At the TASK level, the nitrogen-vacancy–hydrogen complex near the interface of SiO2-capped polar GaN (at a depth of 1.3 Å in GaN, measured from interface 1 between its Ga face (0001) and SiO2) (remark: one site in one model; a metastable level in HSE06; includes a wider rearrangement of the stack; its depth differs with its charge; the same calculation in HSE06 missed its lab check) shows a thermodynamic charge transition level ε(+2/+1) referenced to the GaN valence band maximum of 2.30 eV and a thermodynamic charge transition level ε(+1/0) referenced to the GaN valence band maximum of 0.90 eV.